r2SCAN run on C at the fcc Cu Σ13 (431)[1̄11] symmetric tilt boundary, 1 solute atom per 0.98 nm² (remark: not checked against measurements) finished: free-surface segregation energy from an interstitial site in bulk Cu (negative if bound) (solute at its most stable site on either fracture surface) = -0.71 eV